ordered Sn0.25Si0.25Ge0.5 (P3m1, No. 156) by DFT (PBE) (remark: doubtful: it includes the strain energy of another functional's geometry) → formation energy from the elements 0.1 eV/atom